Computed values

Crystal  Case  Method  Remark  Result
gaseous OsMe2  name: dimethylosmium  ωB97M-V//ωB97X-D3(BJ)  -  Os 5d character of the orbital vacated on vertical ionization 57 %; Os 6s character of the orbital vacated on vertical ionization 35 %; C 2p character of the orbital vacated on vertical ionization 4 %; hole-orbital RMS radius (vertical ionisation) 1.5 Å
cubic diamond (C)  Ga_C, spin magnetic moments of 1 and 0 μB in charge states 0 and -1, respectively  DD-r2SCAN  such barriers missed their lab check, and real ones can be far lower  Marcus barrier for hole capture in charge state -1 0.80 eV
5-atom ruthenium nucleus on the clean ZrN(100) surface  non-reacted adsorption configuration  r2SCAN+rVV10  this method missed its lab check  energy of the heaped or upright form less the flat-lying form -0.93 eV
reaction Ni(cyclo[C(CHCH3)CHCHCHCH])* → Ni* + cyclo[C(CHCH3)CHCHCHCH]* on Ni-terminated δ-Ni2Si(100) (axes b < a < c)  -  rev-vdW-DF2  -  Ni-C separation at the saddle point for the dissociating bond 2.69 Å; magnitude of the imaginary frequency at the transition state in the rigid-slab approximation 49 cm^-1; net atomic Bader charges summed over the adsorbate in the transition state -0.35 e; zero-point vibrational energy correction to the forward reaction barrier -0.03 eV
α-cristobalite SiO2(101) slab bearing 4.9 single silanols (≡Si-OH) per square nanometer of surface  band of the bend of CH bonded to two C and Hf (mixed with the C-C stretch of CH bonded to two C and Hf; the highest in wavenumber of 6 such; 2 modes per cell) at the reacting site after the step O-Hf(C5H5)(NMe2)2* → O-HfH(C5H5)(NMe2)* + MeN=CH2 (earlier: HfCp(NMe2)3 binds at O-H and loses NMe2 as HNMe2), 1.6 nm² per periodic cell  r2SCAN+rVV10  such values missed their lab check in r2SCAN+rVV10; the product may have lower forms  harmonic wavenumber of the lowest mode in the band 1457 cm^-1; highest harmonic normal-mode frequency within the band 1464 cm^-1
amorphous In-Ga-Zn oxide (In:Ga:Zn = 1:1:4)  O atom (bonded to 2 Ga and 2 Zn at 1.87 to 2.08 Å), defect-free, quenched sample 4  LAK on r2SCAN geometries  such values missed their lab check; a learned potential made the glass  ¹⁷O quadrupolar coupling constant C_Q -2.47 MHz
clean RuAl(110)  surface Al atom (bonded to 6 Ru and Al, and to O of the adsorbate; 0.1 Å above the adsorbate-free surface's top heavy atom; one of 2 alike) beside intact adsorbed Si(OEt)4, coverage 1.00 × 10¹⁴ cm⁻²  r2SCAN on r2SCAN+rVV10 geometries  at best metastable, as a reacted form is lower  ground-state Bader charge of Al 1.99 e; QTAIM charge of Al in the presence of the core hole, including the hole's charge 0.78 e
gas-phase diatomic CF dissociating to C + F  -  B2GP-PLYP-D3(BJ)//ωB97X-D3(BJ)  not checked against measurements  ΔE_diss(0 K) 5.59 eV